Ba2InSb2F (#132) by r2SCAN+rVV10 -> mean atomic volume 32 A^3/atom
AgGaGe2O6 (110) (#15) by DFT (r2SCAN) -> ionization energy 6.9 eV